{"compound": "otherwise hydrogen-covered silicon (001)-(2×1) surface with SB steps in the rebonded configuration", "system": "reaction Si(SiH3)4(g) → Si(SiH3)3* + SiH3* (dissociative adsorption) at two neighbouring rebonded atoms at a step's foot (bare Si and bare Si), 4.73 nm² supercell", "method": "RPBE//r2SCAN+rVV10", "remark": "r2SCAN+rVV10 missed its lab check on barriers; a barrierless path may exist", "activation barrier (from the adsorbed state) [eV]": 0.66, "transition-state energy (relative to the separated reactants) [eV]": 1.08, "reverse barrier [eV]": 2.57, "overall barrier (largest rise from any state to a later one) [eV]": 1.08}
{"compound": "SiO2(101) surface in the α-cristobalite phase with a silanol number of 4.9 OH/nm² (single silanols)", "system": "etch step (*O)3Si(NH2) + HF(g) → (*O)3SiF + NH3(g) (HF replacing NH2), cell area 1.63 nm²", "method": "HSE06-D3(BJ)//r2SCAN+rVV10 with a ωB97M-V cluster correction", "remark": "r2SCAN+rVV10 missed its lab check on barriers", "activation barrier (from the adsorbed state) [eV]": 0.94, "transition-state energy (relative to the separated reactants) [eV]": 0.22, "reverse barrier (from the adsorbed products) [eV]": 1.20}
{"compound": "Si0.5Ge0.5(100)-(2×1), with one Cl on each dimer atom", "system": "etch step (*Ge)(*Si)SiCl2 + HCl(g) → (*Ge)SiCl3 + *SiH (HCl breaking the Si-Si back bond; once the site has reacted with 1 Cl2), 1.22 nm² cell", "method": "rev-vdW-DF2//r2SCAN+rVV10", "remark": "r2SCAN+rVV10 missed its lab check on barriers; includes the strain of a crowded layer; one random arrangement of the alloy", "activation barrier (from the adsorbed state) [eV]": 1.61, "transition-state energy (relative to the separated reactants) [eV]": 1.45, "reverse barrier [eV]": 2.34, "overall barrier (largest rise from any state to a later one) [eV]": 1.61}